When ZrMoN2 (space group P63/mmc) is calculated with r2SCAN meta-GGA, the bulk modulus B0 is 289 GPa.

We ran r2SCAN meta-GGA on orthorhombic Zr3PtC (space group No. 62) and found that its total magnetic moment per atom is 0.00 Bohr magnetons per atom.

We ran r2SCAN meta-GGA on CaB4O6F2 (space group P-1) and found that its bulk modulus B0 is 51 GPa.

We ran r2SCAN+rVV10 on the rhombohedral Al3O3N(10-10) surface (space group No. 166) and found that its VBM depth below vacuum is 6.31 eV.

We ran r2SCAN+U on the trigonal Sr3MnTi2O9(01-11) surface (space group No. 164) (on: cation) (remark: with the H2O split) and found that its H2O adsorption energy (ΔE_ads) at a cationic metal or metalloid center is -1.20 eV and its cation-site adsorption energy of CO relative to that of H2O is 0.54 eV.

We ran r2SCAN meta-GGA on the tetragonal Sr2PtTiO6(1 0 0) surface (space group No. 87) and found that its VBM depth below vacuum is 5.70 eV.

We ran r2SCAN meta-GGA on orthorhombic SnBrCl (space group No. 62) and found that its bulk modulus B0 is 12 GPa.

When hexagonal Lu4AlN3 (space group No. 194) is calculated with r2SCAN meta-GGA, the mean atomic volume is 15.8 Å^3/atom.

When the orthorhombic FeCo2B(1 1 0) surface (space group No. 62) is calculated with r2SCAN meta-GGA (remark: on (110), O next to Co and Fe, H to Co), the r2SCAN activation energy for dissociation of adsorbed H2O is 0.82 eV, the r2SCAN H2O(g) dissociative chemisorption barrier is 0.15 eV and the transition-state energy ETS for dissociative adsorption of H2O (r²SCAN) is 0.149 eV.

We ran r2SCAN meta-GGA on a neutral In vacancy in Au2InAl (space group P21/m) and found that its vacancy-induced change in total magnetic moment is 0.00 μ_B.

When LaAl3O6 (space group C2/c) is calculated with HSE06 hybrid DFT, the total magnetic moment per atom is 0.00 Bohr magnetons per atom.

We ran r2SCAN meta-GGA on dilute-limit P incorporation in hexagonal Ta2GaN (space group No. 194) and found that its solution energy of P on the N site is 1.17 eV, its heat of solution of phosphorus on the nitrogen sublattice at the solubility limit is 2.68 eV and its volume change per P atom substituting for N is 12.0 Å^3.

We ran r2SCAN meta-GGA on the orthorhombic GdCo2Ni2B(0 0 1) surface (space group No. 65) and found that its surface energy per unit area is 2.07 J m-2.

When tetragonal stannic fluoride (space group No. 139) is calculated with r2SCAN meta-GGA, the volumetric mass density is 4.94 g/cm^3 and the cohesive energy per atom is 3.98 eV/atom. In the lab, SnF4 (I4/mmm) shows a density of 4.78 g/cm³ (tetragonal) and a cohesive energy of 3.69 eV per atom (heats of formation).

We ran r2SCAN meta-GGA on monoclinic Cd16OS16 (space group No. 8) (spin polarisation off) and found that its enthalpy of formation is -0.78 eV/atom.

When Ba3AlSb3 (space group Cmce) is calculated with r2SCAN+rVV10, the mean atomic volume is 38.5 Å^3/atom.

We ran r2SCAN meta-GGA on the (331) surface of FeN (space group F-43m) (remark: may be polar) and found that its surface energy per unit area is 1.75 J m-2.

When orthorhombic barium metagermanate (space group No. 19) is calculated with r2SCAN meta-GGA, the total magnetic moment per atom is 0.00 Bohr magnetons per atom.

When hexagonal Ta16CdC8As7 (space group No. 187) is calculated with r2SCAN meta-GGA, the modulus of rigidity is 130 GPa and the E is 328 GPa.

When Mg3CdS4 (space group Pm-3m) is calculated with r2SCAN+rVV10, the bulk modulus B0 is 83 GPa.

We ran r2SCAN+rVV10 on the wolframite-type indium orthotantalate(0 1 0) surface and found that its E_vac − E_CBM (semilocal DFT) is 3.00 eV and its semilocal IP is 7.29 eV.

When alpha-tellurium(IV) oxide (space group No. 92) is calculated with r2SCAN meta-GGA, the enthalpy of formation is -1.08 eV/atom. In the lab, it shows a formation enthalpy of -1.123 eV/atom (298 K).

When rhombohedral Sr2Rh3Zn (space group No. 166) is calculated with r2SCAN meta-GGA, the bulk modulus B0 is 100 GPa.

When a neutral Sr vacancy in SrRhPb (space group C2/m) (Sr-rich) is calculated with r2SCAN meta-GGA, the defect formation energy is 3.10 eV.